First-principles data

La4NiGa3 (No. 25) | DFT (PBEsol) | N(E) within ~0.4 eV of EF 1.014 states/eV per atom
Ti2WCo3Ge3 (Amm2) | DFT (r2SCAN) (remark: doubtful) | enthalpy of formation -0.35 eV/atom
Sr2AgBi (No. 225), (110)-oriented surface, film 5.6 angstroms in thickness | DFT (PBEsol) | surface energy γ 0.56 J m-2
V4Co5Sb5 (I-4), neutral Sb-on-V antisite, 28-atom cell, from the pure elements | DFT (PBEsol) | ΔEf 1.78 eV
inverse spinel magnesium indate (No. 74) | DFT (r2SCAN) | length of lattice vector a 6.242 Å | b 6.358 Å | c lattice constant 8.843 Å
Fr4HgAsP (P21/m) | DFT (PBEsol) (remark: doubtful: it relaxed to a cell whose proportions differ from the given one's by over 8%) | volume per atom 46.1 A^3/atom
NbSn2S6 (No. 12), two-dimensional structure, layer count 1 | SOGGA (remark: doubtful: it includes the strain energy of another functional's geometry) | enthalpy of formation -0.58 eV/atom
PdNi2P (No. 63), (010)-oriented surface, film 8.3 angstroms in thickness | PBEsol+DMFT | largest screened d-shell local moment in the paramagnetic phase 0.084 Bohr magnetons | largest instantaneous d-electron local moment 0.992 Bohr magnetons | quasiparticle mass enhancement 1.316
La5YAg4 (P4/mmm) | OFR2 | N(E) within ~0.2 eV of EF 1.150 states/eV per atom
Cd4OF6 (No. 137), neutral missing Cd atom (v_Cd), 44-atom simulation cell, with respect to the elemental phases | r2SCAN+D3(BJ) | ΔEf 6.81 eV
Ag2ZnSiO4 (No. 7), O-site As (As_O) (site 1 of 4), 1/16 substitution | optB86b-vdW (remark: doubtful: the moment doesn't fit the electron count, so bands are partly filled on this k-mesh) | net spin magnetization integrated over the cell 0.850 Bohr magnetons | largest local spin magnetic moment μ_spin 0.135 Bohr magnetons
Y2CI2 (P-3m1), sheet, 3 layers | HSE12s+SOC | electron band mass 0.35 m₀